Calculated properties

[DFT-r2SCAN] Hf6Pb2Si [P-62m]: bulk modulus K = 121 GPa
[G0W0@r²SCAN] orthorhombic DyAlO3 (remark: 4f levels left out): computed G0W0 band gap = 8.56 eV
[DFT-r2SCAN] Ni5Si3 [P63/mcm]: density = 7.05 g cm⁻³, E_compound − E_competing phases = 38 meV atom⁻¹, cohesive energy = 5.14 eV/atom, Fermi-level density of states = 0.38 per eV per atom
[DFT-r2SCAN] Mg2ZrIr3 [P-3m1], (10-10) surface: work function φ = 4.10 eV
[DFT-r2SCAN] LuWN2 [Pnma]: density = 13.95 g cm⁻³, E_compound − E_competing phases = -11 meV atom⁻¹, cohesive energy = 6.73 eV/atom, Fermi-level density of states = 0.05 per eV per atom
[r²SCAN+rVV10] Ag2CdGeTeSe3 [P1]: heat of formation = -0.30 eV/atom
[DFT-r2SCAN] MgV2O5 [Cmcm]: site magnetic moment (max.) = 0.69 μ_B, Js = 0.00 T, energy by which FM order is favored over the best competing order = -5 meV per magnetic atom
[DFT-r2SCAN] LaPd6Te2 [I4mm]: average volume per atom = 20.4 Å³/atom
[DFT-r2SCAN] LaRuIn5 [P4/mmm], neutral La vacancy (VLa): change in total cell magnetization due to one vacancy = 0.00 μ_B
[DFT-r2SCAN] Heusler Pd2ZrSn(111) surface: work function φ = 4.70 eV
[DFT-PBEsol] Ti4FeSb2 [I4/mcm] (remark: the magnetic order is undecided): site magnetic moment (max.) = 0.59 μ_B, Js = 0.05 T, Fermi-level spin polarization magnitude = 24 %, energy by which FM order is favored over the best competing order = 1 meV per magnetic atom
[RPBE] Cu3Au-type Mn3Sb(111) surface (remark: on (111), next to Mn): RPBE activation energy for NH3 dissociation from the gas phase = 0.90 eV, dissociation barrier of adsorbed NH3 (RPBE) = 1.06 eV, ETS for NH3 dissociation in RPBE = 0.9 eV, RPBE dissociative adsorption energy of NH3 (adjacent fragments) = -0.50 eV
[r²SCAN+rVV10] CuCd2InSe4 [Cm]: density = 5.69 g cm⁻³, E_compound − E_competing phases = 28 meV atom⁻¹, cohesive energy = 3.13 eV/atom, Fermi-level density of states = 0.01 per eV per atom
[DFT-r2SCAN] MgIn2S4 [Fd-3m], (100) surface: valence band maximum below the vacuum level = 6.15 eV
[DFT-HSE06] Pb5Zr3Ti2O15 [Cm]: net magnetization = 0.00 μB/atom
[DFT-r2SCAN] Ba2Ir3O9(211) surface [I23]: E_surf = 1.16 J/m²
[r²SCAN+rVV10] MgAuIn(10-11) surface [P-62m]: E_surf = 0.88 J/m²
[DFT-r2SCAN] CeNiPb [F-43m]: net magnetization = 0.00 μB/atom
[DFT-r2SCAN] PrOs2P2 [P3_221] (remark: 4f moments left out): net magnetization = 0.00 μB/atom
[DFT-r2SCAN] Fe3Ir2(11-2) surface [C2/m]: work function φ = 5.08 eV
[DFT-HSE06] PrZrO2N [P2_1/c] (remark: without spin-orbit coupling): HSE06 Fermi surface complexity factor for electrons = 1.1, effective mass m* of electrons along the axis of smallest mass from the HSE06 hybrid functional = 0.44 m₀, HSE06 electron effective mass along the heaviest direction = 1.51 m₀, minimum vertical separation between the two lowest conduction bands near the CBM (HSE06) = 0.11 eV, assured n-type complexity factor calculated with the HSE06 hybrid functional = 1.1, assured conduction-band density of states effective mass at the HSE06 level = 0.79 m₀
[r²SCAN+rVV10] SrAg [Pnma]: heat of formation = -0.26 eV/atom
[DFT-r2SCAN] TlSmW2O8 [C2/c]: density = 8.58 g cm⁻³, E_compound − E_competing phases = -36 meV atom⁻¹
[r²SCAN+rVV10] Ca3MoO6 [R3]: heat of formation = -2.96 eV/atom
[DFT-r2SCAN] NiAs-type NiTe [P63/mmc] (remark: the magnetic order is undecided): site magnetic moment (max.) = 0.54 μ_B, Js = 0.00 T, Fermi-level spin polarization magnitude = 0.00 %, energy by which FM order is favored over the best competing order = -3 meV per magnetic atom
[G0W0@r²SCAN] wolframite-type ScNbO4 [P2/c]: offset of the lowest direct bandgap above the fundamental bandgap in one-shot GW before excitonic corrections = 0.02 eV
[DFT-HSE06] spinel CdIn2O4: computed lowest direct bandgap = 2.61 eV
[DFT-HSE06] ordered Hg0.75Cd0.25Te [P-43m]: computed lowest direct bandgap = 0.33 eV
[DFT-r2SCAN] CuScS2 [Pnma]: clamped-ion permittivity ε∞ computed with the r2SCAN functional = 8.89
[DFT-r2SCAN] Sc2ZrN2 [Immm]: shear modulus = 108 GPa, E-modulus = 266 GPa
[r²SCAN+U] Ti2VO4 [Fdd2], (010) surface: H2O adsorption energy at a metal or metalloid cation site = -1.16 eV, CO adsorption energy at a metal or metalloid cation site = -1.40 eV, E_ads(CO) − E_ads(H2O) on a metal or metalloid ion = -0.24 eV
[the study of doping limits (r²SCAN, against HSE06's band edges)] TiSnO4 [Cmmm]: upper limit of the Fermi level under n-type doping, measured down from the CBM = -0.31 eV, Fermi-level limit for hole doping, measured upward from the top of the valence band = 1.10 eV